First-principles data

Sr-Ta co-doped m-ZrO2 (P21/c), 6.25 cat% Sr and 12.5 cat% Ta, cell and ions relaxed to zero stress, single Zr26Ta4Sr2O64 SQS cell; DFT (PBEsol) (remark: not checked against measurements); shortest edge of the pseudocubic cell 5.145 Å; middle edge of the pseudocubic cell 5.221 Å; longest edge of the pseudocubic cell 5.292 Å